Simulation summary

Q: What does SCAN+rVV10 give for Ti4PtLi (No. 123)?
A: The average DOS within approximately ±0.2 eV of the Fermi level is 0.550 states/eV per atom.

Task: estimate the r2SCAN+SOC result for TiVAl6 (No. 123).
Answer: average DOS within approximately ±0.2 eV of the Fermi level 0.326 states/eV per atom

Q: What does r²SCAN give for Co4Ga3Ge (No. 123)?
A: The average DOS within approximately ±0.2 eV of the Fermi level is 0.389 states/eV per atom, the spin polarization P close to the Fermi level is 27.34 % and the largest local spin magnetic moment μ_spin is 0.776 μB.

Task: estimate the SCAN result for NbNi3 (No. 194).
Answer: average DOS within approximately ±0.2 eV of the Fermi level 0.515 states/eV per atom

Task: estimate the HSE result for ZrRuNiIn (No. 216).
Answer: average DOS within approximately ±0.2 eV of the Fermi level 0.613 states/eV per atom and mean Fermi velocity ⟨v_F⟩ 4.479 10⁵ m/s

Q: What does HISS+SOC give for TiAuSi2 (P4/mmm) (on the lattice of TiAuAl2)?
A: The average DOS within approximately ±0.2 eV of the Fermi level is 0.382 states/eV per atom and the mean Fermi velocity ⟨v_F⟩ is 5.912 10⁵ m/s.

Q: What does r2SCAN+D3(BJ) give for LuZrTi2P2 (No. 107) (+1.5% biaxial strain in the (001) plane, other dimensions held)?
A: The average DOS within approximately ±0.2 eV of the Fermi level is 0.700 states/eV per atom, the E(ε) − E(0) is 7.726 meV/atom and the average in-plane stress (tensile positive) is 4.750 GPa.

Q: What does r²SCAN give for Co8N (No. 225) (+4.5% shear strain between [001] and [110])?
A: The average DOS within approximately ±0.2 eV of the Fermi level is 0.764 states/eV per atom, the spin polarization P close to the Fermi level is -68.16 %, the largest local spin magnetic moment μ_spin is 2.093 μB, the E(ε) − E(0) is 7.944 meV/atom and the shear stress τ is 5.516 GPa.

Task: estimate the GGA-PBEsol result for SnCdS2 (No. 164) (on the lattice of SnHgS2).
Answer: average DOS within approximately ±0.2 eV of the Fermi level 0.200 states/eV per atom and mean Fermi velocity ⟨v_F⟩ 4.231 10⁵ m/s

Task: estimate the rMGGAC result for NbNi2 (No. 63) (+1.6% biaxial strain in the (001) plane, other dimensions held) (remark: doubtful: the run may have ended in a false, metastable or unconverged electronic or spin state).
Answer: average DOS within approximately ±0.2 eV of the Fermi level 0.665 states/eV per atom

Q: What does r²SCAN give for MgHf2Au3 (No. 123)?
A: The average DOS within approximately ±0.2 eV of the Fermi level is 0.724 states/eV per atom.

Task: estimate the optPBE-vdW result for Co3CuAl4 (No. 123).
Answer: average DOS within approximately ±0.2 eV of the Fermi level 0.419 states/eV per atom

Q: What does r²SCAN give for L1₁-ordered PtCu (+4.5% biaxial strain in the (11-20) plane, other dimensions held)?
A: The average DOS within approximately ±0.2 eV of the Fermi level is 0.434 states/eV per atom, the mean Fermi velocity ⟨v_F⟩ is 7.573 10⁵ m/s, the E(ε) − E(0) is 73.59 meV/atom and the average in-plane stress (tensile positive) is 16.96 GPa.

Task: estimate the HSE result for Ti3Rh (Pm-3n) (on the lattice of Ti3Au).
Answer: average DOS within approximately ±0.2 eV of the Fermi level 1.041 states/eV per atom

Q: What does HSE give for Hf2Ge (No. 140) (+1% uniaxial strain along [110])?
A: The average DOS within approximately ±0.2 eV of the Fermi level is 0.338 states/eV per atom, the E(ε) − E(0) is 1.137 meV/atom and the uniaxial tensile stress (negative in compression) is 2.106 GPa.

Task: estimate the r2SCAN+SOC result for Ag3Sb (No. 59) (+2.25% biaxial strain in the (010) plane).
Answer: average DOS within approximately ±0.2 eV of the Fermi level 0.187 states/eV per atom, E(ε) − E(0) 6.198 meV/atom and average in-plane stress (tensile positive) 2.270 GPa